Calculated properties

compound; symmetry; functional; result
ordered PtCd₀.₅Zn₁.₅; Cmmm, no. 65; DFT-r2SCAN; "calculated density 10.56 g/cm³; decomposition energy ΔEd (compound minus competing phases) 23 meV per atom; energy of cohesion 3.27 eV atom⁻¹; N(EF) 0.25 per eV per atom"
magnesium tetraborate; Pmn2₁, no. 31; DFT-r2SCAN; "calculated density 3.07 g/cm³; decomposition energy ΔEd (compound minus competing phases) 83 meV per atom; energy of cohesion 6.47 eV atom⁻¹"